Formula & Space group & Case & Theory & Substitution energy [eV] \\
\hline
Nb₃Au₂ & I4/mmm & Zn substitutional on Au (Zn_{Au}), 1 in 10 & r²SCAN+D3(BJ)-ATM+SOC & 0.26 \\